formula	symmetry	method	vib. free energy (50 K) [meV atom⁻¹]	vib. free energy (100 K) [meV atom⁻¹]	vib. free energy (200 K) [meV atom⁻¹]	vib. free energy (298 K) [meV atom⁻¹]	vib. free energy (600 K) [meV atom⁻¹]	vib. free energy (1000 K) [meV atom⁻¹]
SrAsO<sub>3</sub>	P1	r²SCAN	62	59	45	23	-81	-273
W<sub>3</sub>MoTe<sub>2</sub>Se<sub>6</sub>	P-6m2	r2SCAN+rVV10	33	30	12	-16	-144	-374
Ca<sub>3</sub>IrO<sub>6</sub>	R-3	r²SCAN	63	62	54	38	-48	-218
FeB-type zirconium monosilicide	-	r²SCAN	47	45	35	15	-87	-280